Simulation summary

- Sc impurity in a Σ7 [1̄11](321) symmetric tilt boundary of BCC Mo, 1.08 at/nm² of solute: DFT-r2SCAN (remark: this method missed its lab check) min. E_seg, E(most stable segregation site) − E(most stable site in bulk Mo) -0.76 eV